Computed values

DFT-PBEsol gives the PdCo (112̄0) surface in R3̄m (9.2 Å slab) an avg. NN distance rNN of 2.480 Å, a distance between the top and bottom atomic planes of the slab of 7.990 Å and a smallest interatomic separation of 2.332 Å.
DFT-PBE predicts that the ZnSiSb₂ (112̄0) surface in P3m1 (6.5 Å slab) has a specific surface energy of 0.27 J m⁻².